DFT results

- cubic perovskite BaMoO3 (Pm-3m), neutral Mo vacancy, 40-atom cell: GGA-PBEsol near-Fermi-level density of states (DOS, window half-width ≈ 0.4 eV) 0.350 states/eV per atom
- GeSi3C3Sn (Pmm2): r²SCAN near-Fermi-level density of states (DOS, window half-width ≈ 0.4 eV) 0.082 states/eV per atom
- TaN (P-62m): TPSS near-Fermi-level density of states (DOS, window half-width ≈ 0.4 eV) 0.109 states/eV per atom
- TiCoGe (P-62m): LDA near-Fermi-level density of states (DOS, window half-width ≈ 0.4 eV) 0.775 states/eV per atom, maximum local spin moment 0.000 μB
- Zr4RuPt3Si4 (Pm), substitutional Bi impurity at the Si site (Bi_Si) (site 2 of 4), substituted fraction x = 1/8: GGA-PBE near-Fermi-level density of states (DOS, window half-width ≈ 0.4 eV) 0.480 states/eV per atom
- Ti4GeSi7 (C2), neutral Ge-on-Si antisite (site 4 of 5), 24-atom cell: GGA-PBEsol near-Fermi-level density of states (DOS, window half-width ≈ 0.4 eV) 0.367 states/eV per atom
- BiTiO3 (R-3c): GGA-PBEsol near-Fermi-level density of states (DOS, window half-width ≈ 0.4 eV) 0.394 states/eV per atom
- Pt4SSe4Te3 (P3m1), neutral Se-site vacancy (V_Se) (site 3 of 4), supercell of 36 atoms: PBE+D3(BJ) near-Fermi-level density of states (DOS, window half-width ≈ 0.4 eV) 0.363 states/eV per atom